formula; case; functional; remark; minimum energy thermochemically required for the reaction at 0 K [eV]
H atom elimination from SbHCl upon gas-phase electron capture to leave the SbCl⁻ anion; -; ωB97M-V//ωB97X-D3(BJ); not checked against measurements; 0.97
gas-phase dissociative ionization e⁻ + Al(allyl)Me2 → Al(allyl)Me + CH3⁺ + 2 e⁻; -; CCSD(T)//ωB97X-D3(BJ); not checked against measurements; 13.23
dissociative ionization of gaseous SiCl₂(SH) to SiCl₂⁺ + SH + 2e⁻ by electron impact; -; CCSD(T)//ωB97X-D3(BJ); not checked against measurements; 11.58
the gas-phase dissociative electron attachment e⁻ + IrCp(C2Me2)(CO) → IrCp(C2Me2)⁻ + CO; C2Me2: 2-butyne; r²SCAN-D4//ωB97X-D3(BJ); not checked against measurements; 1.41
dissociative electron attachment to gas-phase CH₂Br yielding Br⁻ and CH₂; -; r²SCAN-D4//ωB97X-D3(BJ); not checked against measurements; 0.07
the gas-phase dissociative electron attachment e⁻ + IrF5 → IrF4 + F⁻; -; r²SCAN-D4//ωB97X-D3(BJ); "not checked against measurements; includes a large, rough spin-orbit shift"; -1.10
gas-phase dissociative ionization e⁻ + IrCp(py) → Ir(py)⁺ + Cp + 2 e⁻; py: pyridine; PBE0-D3(BJ)//ωB97X-D3(BJ); not checked against measurements; 11.57
dissociative electron ionisation of an isolated SnH₂I₂ molecule into SnHI₂⁺, atomic hydrogen and 2 outgoing electrons; -; CCSD(T)//ωB97X-D3(BJ); not checked against measurements; 10.48
gas-phase dissociative electron attachment e⁻ + BMe2I → BMe2⁻ + I; -; CCSD(T)//ωB97X-D3(BJ); not checked against measurements; 3.49
gas-phase electron-impact dissociative ionization RhH(PF₃)₃ + e⁻ → H⁺ + Rh(PF₃)₃ + 2e⁻; -; r²SCAN-D4//ωB97X-D3(BJ); not checked against measurements; 16.70
gas-phase dissociative ionization e⁻ + ScCl3(NHMe2) → ScCl2(NHMe2)⁺ + Cl + 2 e⁻; -; r²SCAN-D4//ωB97X-D3(BJ); not checked against measurements; 11.31
the gas-phase dissociative ionization e⁻ + SbBr3 → SbBr2⁺ + Br + 2 e⁻; -; r²SCAN-D4//ωB97X-D3(BJ); not checked against measurements; 10.89